BaPbTi2O6 [Amm2, No. 38], uniaxial [001] strain of +0.8% / PBEsol (remark: doubtful) / hole effective mass (harmonic mean over directions): 1.257 mₑ
ordered Cs0.5K1.5Se3 [Cm, No. 8] / PBEsol / hole effective mass (harmonic mean over directions): 1.373 mₑ
WMoSeTe3 [P3m1], +0.5% biaxial strain in the (0001) plane / LDA / hole effective mass (harmonic mean over directions): 1.285 mₑ
LiCd5O3F5 [R3m, No. 160], biaxial ε∥ = +0.5%, (0001) plane / PBEsol (remark: doubtful) / hole effective mass (harmonic mean over directions): 1.751 mₑ
Ga3AlP3As [Cm], +1.5% uniaxial strain along [010] / WC / hole effective mass (harmonic mean over directions): 0.190 mₑ / strain energy: 1.776 meV atom⁻¹ / longitudinal stress in uniaxial tension (+) or compression (−): 1.816 GPa
BaPbSn2O6 [P4/mmm] / r²SCAN (remark: doubtful) / hole effective mass (harmonic mean over directions): 1.448 mₑ
K4AgAuBi2 [C2/m], +1% biaxial strain in the (100) plane, other dimensions held / PBE+D3(BJ) / hole effective mass (harmonic mean over directions): 1.294 mₑ / strain energy: 0.823 meV atom⁻¹ / mean in-plane stress (negative in compression): 0.377 GPa
ZnBeSeTe [P3m1] / r²SCAN / hole effective mass (harmonic mean over directions): 0.355 mₑ / Voigt–Reuss–Hill shear modulus: 35.37 GPa / E_Hill: 89.08 GPa / elastic stiffness coefficient c11: 111.1 GPa / elastic stiffness coefficient c12: 39.89 GPa
CsTlIBr [P4/mmm] / r²SCAN / hole effective mass (harmonic mean over directions): 0.613 mₑ
As3N5 [Imm2, No. 44], biaxial ε∥ = -2.4%, (100) plane / r²SCAN+rVV10 / hole effective mass (harmonic mean over directions): 1.333 mₑ / strain energy: 9.302 meV atom⁻¹ / mean in-plane stress (negative in compression): -5.464 GPa
BaSc2ZrO6 [P4/mmm, No. 123] / rSCAN / hole effective mass (harmonic mean over directions): 1.007 mₑ
GeSi2N4 [Pm], +3% uniaxial strain along [100], other dimensions held / GFN1-xTB (tight binding) / hole effective mass (harmonic mean over directions): 1.989 mₑ / strain energy: 7.685 meV atom⁻¹ / longitudinal stress in uniaxial tension (+) or compression (−): 7.018 GPa